amorphous SiO₂ with 4.1 OH/nm², band of the antisymmetric C-H stretch of CH2 bonded to C and Si (mixed with the antisymmetric C-H stretch of CH2 bonded to two C; one mode per cell) at the reacting site after the step O-H* + O-Si(nPr)Cl2* → (O)2Si(nPr)Cl* + HCl (earlier: Si(nPr)Cl3 binds at O-H and loses Cl as HCl), A_cell = 1.5 nm² | r²SCAN+rVV10 (remark: one small patch, and a learned potential made the glass; the product may have lower forms) | average length of the stretching bonds: 1.098 Å | Cartesian IFC between the bonded atoms in the bond direction: 28.9 eV/Å² | contribution of the assigned motion to the band: 77 %
hydroxylated monoclinic HfO₂(1̄11) with terminal and bridging OH densities of 2.3 and 2.3 nm⁻² respectively, band of the symmetric C-H stretch of CH2 bonded to C and Ga (one mode per cell) at the reacting site after the step O-H* + GaEt3 → O-GaEt2* + C2H6, A_cell = 1.3 nm² | rev-vdW-DF2 (remark: the product may have lower forms) | average length of the stretching bonds: 1.105 Å